Simulation summary

Q: What does r²SCAN give for GeTi3C3Sn (space group Pmmm, #47)?
A: The E_f is 0.06 eV atom⁻¹.

Q: What does r²SCAN give for L12 Pt3Mn (space group Pm-3m, #221) (in the ferromagnetic phase)?
A: The E_f is -0.53 eV atom⁻¹.